First-principles data

K3 O10 Sc3 Zr2 [Cmcm], compare: mixture / PBEsol against the same mixture / formation energy with respect to competing phases (PBEsol) 3 meV per atom
Hf2 Pd3 [P4/mmm], compare: mixture / PBEsol against the same mixture / formation energy with respect to competing phases (PBEsol) 105 meV per atom
LiLaO2 [P21/c], compare: mixture / PBEsol against the same mixture / formation energy with respect to competing phases (PBEsol) 1 meV per atom
Nd1 O3 Sm1 [Cmc2₁], compare: mixture / PBEsol against the same mixture / formation energy with respect to competing phases (PBEsol) 26 meV per atom
Ni1 Si1 U1 [Pnma], compare: mixture / PBEsol against the same mixture / formation energy with respect to competing phases (PBEsol) -10 meV per atom
Ba2LaAl2NbO9 [P-3m1], compare: mixture / PBEsol against the same mixture / formation energy with respect to competing phases (PBEsol) 23 meV per atom
Ba3 Mo1 O6 [P2₁/c], compare: mixture / PBEsol against the same mixture / formation energy with respect to competing phases (PBEsol) 17 meV per atom
Ru7B3 [P63mc], compare: mixture / PBEsol against the same mixture / formation energy with respect to competing phases (PBEsol) 71 meV per atom
As3 Cr5 [Pnma], compare: mixture / PBEsol against the same mixture / formation energy with respect to competing phases (PBEsol) 92 meV per atom
MgZnTi2O6 [R3], compare: mixture / PBEsol against the same mixture / formation energy with respect to competing phases (PBEsol) 4 meV per atom
Ca2 O12 Si3 Sn2 [I4₁/acd], compare: mixture / PBEsol against the same mixture / formation energy with respect to competing phases (PBEsol) 37 meV per atom
half-Heusler ScPtSb, compare: mixture / PBEsol against the same mixture / formation energy with respect to competing phases (PBEsol) -235 meV per atom
Hf1 O6 Pb2 Ti1 [R3m], compare: mixture / PBEsol against the same mixture / formation energy with respect to competing phases (PBEsol) 11 meV per atom
B2 Fe2 Y1 [I4/mmm], compare: mixture / PBEsol against the same mixture / formation energy with respect to competing phases (PBEsol) -75 meV per atom
Ba2YTaO6 [Fm-3m], compare: mixture / PBEsol against the same mixture / formation energy with respect to competing phases (PBEsol) -70 meV per atom
monoclinic Cu₂SiS₃ [Cc], compare: mixture / PBEsol against the same mixture / formation energy with respect to competing phases (PBEsol) 2 meV per atom
ordered Rb₀.₂Li₀.₈F [I4₁/amd], compare: mixture / PBEsol against the same mixture / formation energy with respect to competing phases (PBEsol) 42 meV per atom
Be2 Cr1 N4 Sr1 [P31c], compare: mixture / PBEsol against the same mixture / formation energy with respect to competing phases (PBEsol) 53 meV per atom
O6 Si1 Te1 Tl2 [P3̄1c], compare: mixture / PBEsol against the same mixture / formation energy with respect to competing phases (PBEsol) -18 meV per atom
Fe2 Si1 Ti1 [Fm3̄m], compare: mixture / PBEsol against the same mixture / formation energy with respect to competing phases (PBEsol) -175 meV per atom
Cu3 Na1 S2 [P4̄2m], compare: mixture / PBEsol against the same mixture / formation energy with respect to competing phases (PBEsol) 69 meV per atom
Na2 O3 S1 [P3̄], compare: mixture / PBEsol against the same mixture / formation energy with respect to competing phases (PBEsol) 53 meV per atom
Cu1 Ni1 O2 [P3₁21], compare: mixture / PBEsol against the same mixture / formation energy with respect to competing phases (PBEsol) 26 meV per atom